DFT results

Crystal	Theory	Remark	Combined electronic and vibrational thermal conductivity at 100 K [W/m·K]	Combined electronic and vibrational thermal conductivity at 150 K [W/m·K]	Combined electronic and vibrational thermal conductivity at 200 K [W/m·K]	Combined electronic and vibrational thermal conductivity at 250 K [W/m·K]	Combined electronic and vibrational thermal conductivity at 400 K [W/m·K]	Combined electronic and vibrational thermal conductivity at 500 K [W/m·K]
amorphous W55Ir40Au5	r2SCAN	a learned potential made the glass; this method failed its lab check	1.98	2.78	3.56	4.33	6.63	8.19